First-principles data

Task: estimate the SevenNet-0 (machine-learned potential) result for Ta<sub>2</sub>SiC (space group P6<sub>3</sub>/mmc).
Answer: bulk elastic modulus 230 GPa